formula  symmetry  system  method  remark  result
MgTi2Pt9  P4/mmm  -  SOGGA  -  density of states within about 0.4 eV of the Fermi level 0.482 states/eV per atom
Be5Cd3S4Se4  No. 156  -  sX-LDA  -  calculated smallest direct gap 1.363 eV
GaInNi2Fe4  No. 115  cell parameters taken from Fe4Ni2AlGa  PBEsol  -  magnetic moment 1.17 μB/atom
SnIr2Mn  No. 225  -  HSE06  -  calculated band gap 0.00 eV
MgBa5Te5S  No. 8  -  PBEsol  -  hole mass (harmonic mean over directions) 0.421 m_e
Ca3GeO5  No. 215  -  AM05  -  electron effective mass 0.43 m_e
InKTe  No. 63  -  r2SCAN  -  formation energy -0.85 eV/atom
ZnAg2SiSe2Te2  No. 5  -  PBEsol  -  volume 26.1 Å³/atom
Cr2Sc2CSi2  No. 12  uniaxial strain ε = +3% along [001]  SevenNet-l3i5 (machine-learned potential)  doubtful: it relaxed to a cell whose proportions differ from the given one's by over 8%  volume 14.1 Å³/atom
CuYSi  No. 129  at 1.5 GPa  r2SCAN  -  change in volume -1.451 %
InAu2PdCo  No. 156  -  PET-OMat-S (machine-learned potential)  -  volume 18.6 Å³/atom
Al5Cu3NiIr  No. 8  [100], [010] shear strain component = +4.5%  vdW-DF-C09  -  density of states within about 0.2 eV of the Fermi level 0.313 states/eV per atom